{"compound": "Fe2Al3Sn", "space_group": "Fd-3m", "method": "PBEsol", "formation energy from the elements [eV per atom]": -0.1}
{"compound": "Fe2Co5Ni", "space_group": "I4/mmm", "method": "HSE06", "formation energy from the elements [eV per atom]": -0.2}
{"compound": "Sc3AlGaN5", "space_group": "Imm2", "method": "HSE06", "formation energy from the elements [eV per atom]": -1.5}
{"compound": "Sc6ZrTiO2", "space_group": "Cm", "method": "MACE-MPA-0 (machine-learned potential)", "formation energy from the elements [eV per atom]": -1.2}